| compound | space group | method | L* | redness (a*) | yellowness (b*) | chroma (C*ab) |
|---|---|---|---|---|---|---|
| CaMg4In5 | #123 | r2SCAN | 89 | 1 | 1 | 2 |